Calculated properties

CaRh2B2 (Fddd, No. 70) / DFT (r2SCAN) / formation energy -0.70 eV per atom
PdTiCl6 (I4_122, No. 98) / r²SCAN+U / magnetic moment per atom 0.00 Bohr magnetons per atom
Li2BaBi4O12 (R-3) / r²SCAN+rVV10 / mass density 7.00 g/cm3 / signed distance to the hull of all other phases (positive above) 42 meV atom⁻¹ / cohesive energy Ec 4.06 eV per atom
zinc-blende ZnO / hybrid DFT (HSE06) / computed lowest direct bandgap 2.42 eV; vs measured: band gap = 3.27 eV (zinc blende)
V3Ni9Cu2Zn2 (P2_1/m, No. 11) / DFT (r2SCAN) (remark: the magnetic order is undecided) / magnetic moment per atom 0.00 Bohr magnetons per atom
TaMo5HTe8 (P-1, No. 2), (001) surface / DFT (r2SCAN) / vacuum work function 5.10 eV
half-Heusler HfPtGe (F-43m, No. 216) / DFT (r2SCAN) / formation energy -1.07 eV per atom
GaGeSe (R-3m, No. 166) / DFT (r2SCAN) / magnetic moment per atom 0.00 Bohr magnetons per atom
cadmium metastannate (CdSnO3) (Pnma, No. 62) / DFT (r2SCAN) / incompressibility 186 GPa; vs measured: CdSnO3 (phase not stated): bulk modulus = 185 GPa
Co3Ni2Pt4 (C2/m, No. 12) / DFT (r2SCAN) / magnetic moment per atom 1.00 Bohr magnetons per atom
LiHf7Si7Te7 (C2/c, No. 15) / DFT (r2SCAN) / formation energy -0.80 eV per atom
Rb3Zr2I7 (P-1, No. 2) / r²SCAN+rVV10 / incompressibility 17 GPa
LiF2 (Pnnm) / r²SCAN+rVV10 / formation energy -2.08 eV per atom
Be4BPS4 (R3m), Li on Be's site / the study of a defect (r²SCAN, against HSE06's band edges) / defect formation energy (DFE) with EF at the center of the band gap, under defect-favoring growth conditions 0.15 eV
Ti30Nb6WN39 (P-31m) / DFT (r2SCAN) / atomic volume 9.8 Å^3/atom
RbLi2Mn2SiAs (P4/nmm, No. 129) / DFT (r2SCAN) / G 23 GPa / E-modulus 53 GPa
YbHg2In (Fm-3m) / r²SCAN+rVV10 / magnetic moment per atom 0.00 Bohr magnetons per atom
WMoC (P2_1/c, No. 14), (100) surface / DFT (r2SCAN) / surface formation energy 3.00 J/m^2
AcAsS (Pnma) / r²SCAN+rVV10 / mass density 7.03 g/cm3 / signed distance to the hull of all other phases (positive above) -93 meV atom⁻¹ / cohesive energy Ec 5.25 eV per atom
KCuS (Pnma, No. 62) / r²SCAN+rVV10 / formation energy -0.83 eV per atom
LaY3Hf2Ta2N10 (Amm2, No. 38) / DFT (r2SCAN) / cohesive energy Ec 6.86 eV per atom
Na17Li3H2(CH3)2(CN2)8 (P1) / r²SCAN+rVV10 / energy of the self-trapped hole level above the valence band maximum 3.04 eV / stabilisation energy of the self-trapped hole relative to the delocalised hole 1.59 eV
MgV2B6 (R-3m, No. 166) / DFT (r2SCAN) / atomic volume 8.1 Å^3/atom
CsVN2 (Fd-3m, No. 227), vanadium-site Si / the study of a defect (r²SCAN, against HSE06's band edges) / formation energy of the dopant with the Fermi level at midgap 0.41 eV